## chlorinated monoclinic HfO2(-111), with 2.3 terminal Cl and 6.9 bridging Cl per nm², reaction Cl* + Hf(NEtMe)4 → NEtMe* + HfCl(NEtMe)3 (Hf(NEtMe)4 = tetrakis(ethylmethylamido)hafnium), 1.31 nm² cell, gas at 10 Pa
transition-state theory on rev-vdW-DF2//r2SCAN+rVV10 results
remark: this method missed its lab check on sticking probabilities; includes the strain of a crowded layer
log10 of the net rate per site in s⁻¹, ignoring competing reactions (150 °C): -17.3
log10 of the net rate per site in s⁻¹, ignoring competing reactions (250 °C): -15.1
log10 of the net rate per site in s⁻¹, ignoring competing reactions (350 °C): -13.6
log10 of the net rate per site in s⁻¹, ignoring competing reactions (450 °C): -12.5

## bare TiN(100), reaction Ru(tmm)(CO)3 → Ru(tmm)(CO)2* + CO* (Ru(tmm)(CO)3 = tricarbonyl(trimethylenemethane)ruthenium) at a full inhibitor layer of phenylphosphonic acid (bound by PhPO3H2 → PC6H6O3* + ½ H2; 4.5 per nm²), less one molecule per cell,, 1.78 nm² cell, gas at 10 Pa
transition-state theory on rev-vdW-DF2//r2SCAN+rVV10 results
remark: not checked against measurements; a higher saddle may lie on the way; from a constrained structure, not a true saddle; with estimated vibrations
log10 of the net rate per site in s⁻¹, ignoring competing reactions (150 °C): -31.4
log10 of the net rate per site in s⁻¹, ignoring competing reactions (250 °C): -25.9
log10 of the net rate per site in s⁻¹, ignoring competing reactions (350 °C): -22.1

## amorphous SiO2 with 4.1 OH per nm², reaction [C8H17O3P]H* + HfCl4 → [C8H17O3P]HfCl3* + HCl at a full inhibitor layer of octylphosphonic acid (bound by OctPO3H2 + OH* → PC8H18O3* + H2O; 4.1 per nm²), less one molecule per cell,, 1.45 nm² cell, gas at 10 Pa
transition-state theory on ωB97M-V//r2SCAN+rVV10 results
remark: not checked against measurements; a higher saddle may lie on the way; from a constrained structure, not a true saddle; one patch of a glass that a learned potential made; the products lie above the transition state; the reference layer relaxed to a lower form; the separated products may be too high; the slab has a lower form; with estimated vibrations
log10 of the net rate per site in s⁻¹, ignoring competing reactions (150 °C): 4.1
log10 of the net rate per site in s⁻¹, ignoring competing reactions (250 °C): 3.8
log10 of the net rate per site in s⁻¹, ignoring competing reactions (350 °C): 3.3